Simulation summary

r²SCAN predicts that a Zn atom (bonded to 5 O; to 4 O without the defect; 2.59 Å from the defect) at interstitial H (charge -1; as a hydroxyl; nearest metals Ga at 2.4 Å, Zn at 2.6 Å, Ga at 2.6 Å, In at 2.7 Å and In at 2.9 Å) in a-InGaZnO4 model prepared by cooling at 3 K/ps (remark: not checked against measurements; a learned potential made the glass; metals trap two of the electrons, and in HSE06 such forms are almost never as stable as charge +1; includes a lasting rearrangement of the glass; without the cell's charged background, about 0.2 eV higher per unit of positive charge; with the core hole its sign may differ) has an initial-state Zn 1s core-level binding energy shift relative to the Zn average in the defect-free film of -0.09 eV and a Zn 1s binding energy shift without final-state effects, relative to the same atom in the absence of the defect of -0.04 eV.

r²SCAN predicts that a Zn atom (with a share of the trapped electrons; neighbours O at 1.95, 1.99 and 2.02 Å; nearest metal Zn at 2.44 Å; 3.89 Å from the defect) at an O vacancy holding one H (charge -1; as H on metal; the missing O was bonded to 4 Zn; nearest metals Zn at 1.8 Å, Zn at 1.9 Å, Zn at 2.1 Å, Zn at 2.7 Å and Zn at 3.1 Å) in amorphous ternary oxide containing indium and zinc in a mole ratio of 1 to 5 (remark: not checked against measurements; a learned potential made the glass; it may ionize in a larger cell; metals trap two of the electrons, and in HSE06 such forms are almost never as stable as charge +1; without the cell's charged background, about 0.2 eV higher per unit of positive charge; with the core hole its sign may differ) has an initial-state Zn 1s core-level binding energy shift relative to the Zn average in the defect-free film of 0.58 eV and a Zn 1s binding energy shift without final-state effects, relative to the same atom in the absence of the defect of 0.40 eV.

r²SCAN gives a Zn atom (neighbours O at 1.84, 1.91, 2.02 and 2.18 Å; nearest metal In at 2.98 Å; 3.22 Å from the defect) at interstitial H (charge +1; as a hydroxyl; nearest metals In at 2.7 Å, Ga at 2.7 Å, In at 2.8 Å, In at 2.8 Å and Ga at 3.2 Å) in amorphous In-Ga-Zn oxide (In:Ga:Zn = 4:2:3) (remark: not checked against measurements; a learned potential made the glass; without the cell's charged background, about 0.2 eV higher per unit of positive charge; with the core hole its sign may differ) an initial-state Zn 1s core-level binding energy shift relative to the Zn average in the defect-free film of 0.41 eV and a Zn 1s binding energy shift without final-state effects, relative to the same atom in the absence of the defect of -0.44 eV.

r²SCAN predicts that a Zn atom (bonded to 4 O; 3.75 Å from the defect) at an O vacancy (charge +2; the missing O was bonded to 2 In and 2 Zn; nearest metals Zn at 2.3 Å, In at 2.4 Å, Zn at 2.5 Å, In at 2.6 Å and Zn at 3.0 Å) in a-In–Ga–Zn–O with cation ratio In:Ga:Zn = 5:1:6 (remark: not checked against measurements; a learned potential made the glass; without the cell's charged background, about 0.2 eV higher per unit of positive charge; with the core hole its sign may differ) has an initial-state Zn 1s core-level binding energy shift relative to the Zn average in the defect-free film of -0.21 eV and a Zn 1s binding energy shift without final-state effects, relative to the same atom in the absence of the defect of 0.46 eV.

r²SCAN predicts that a Zn atom (bonded to 4 O; 2.91 Å from the defect) at interstitial H (charge -1; as H on metal; nearest metals Zn at 1.7 Å, Ga at 1.7 Å, Zn at 2.9 Å, Zn at 3.0 Å and In at 3.3 Å) in a-In–Ga–Zn–O with cation ratio In:Ga:Zn = 1:1:2 (remark: not checked against measurements; a learned potential made the glass; usually not the lowest form at this charge; includes a lasting rearrangement of the glass; without the cell's charged background, about 0.2 eV higher per unit of positive charge; with the core hole its sign may differ) has an initial-state Zn 1s core-level binding energy shift relative to the Zn average in the defect-free film of -0.16 eV and a Zn 1s binding energy shift without final-state effects, relative to the same atom in the absence of the defect of 0.14 eV.

r²SCAN predicts that a Zn atom (with a share of the trapped electrons; neighbours O at 1.94, 2.03 and 2.13 Å; nearest metal Zn at 2.40 Å; 3.83 Å from the defect) at an O vacancy holding one H (charge -1; as H on metal; the missing O was bonded to 2 In and 2 Zn; nearest metals Zn at 1.8 Å, In at 2.0 Å, In at 2.3 Å, Zn at 2.4 Å and Zn at 3.3 Å) in amorphous ternary oxide containing indium and zinc in a mole ratio of 1 to 3 (remark: not checked against measurements; a learned potential made the glass; it may ionize in a larger cell; metals trap two of the electrons, and in HSE06 such forms are almost never as stable as charge +1; without the cell's charged background, about 0.2 eV higher per unit of positive charge; with the core hole its sign may differ) has an initial-state Zn 1s core-level binding energy shift relative to the Zn average in the defect-free film of 0.34 eV and a Zn 1s binding energy shift without final-state effects, relative to the same atom in the absence of the defect of 0.31 eV.

r²SCAN gives a Zn atom (bonded to 4 O; 3.39 Å from the defect) at an O vacancy (charge 0; the missing O was bonded to 3 In and 1 Zn; nearest metals In at 2.0 Å, In at 2.4 Å, Zn at 2.6 Å, In at 2.8 Å and Zn at 3.4 Å) in amorphous ternary oxide containing indium and zinc in a mole ratio of 1 to 1 (remark: not checked against measurements; a learned potential made the glass; with the core hole its sign may differ) an initial-state Zn 1s core-level binding energy shift relative to the Zn average in the defect-free film of 0.65 eV and a Zn 1s binding energy shift without final-state effects, relative to the same atom in the absence of the defect of -0.20 eV.

r²SCAN gives a Zn atom (bonded to 4 O; 3.85 Å from the defect) at an O vacancy (charge +2; the missing O was bonded to 1 Ga and 2 Zn; nearest metals Zn at 1.9 Å, Ga at 2.4 Å, Zn at 2.5 Å, Ga at 2.8 Å and Zn at 3.6 Å) in a-In–Ga–Zn–O with cation ratio In:Ga:Zn = 1:3:6 (remark: not checked against measurements; a learned potential made the glass; without the cell's charged background, about 0.2 eV higher per unit of positive charge; with the core hole its sign may differ) an initial-state Zn 1s core-level binding energy shift relative to the Zn average in the defect-free film of -0.11 eV and a Zn 1s binding energy shift without final-state effects, relative to the same atom in the absence of the defect of -0.01 eV.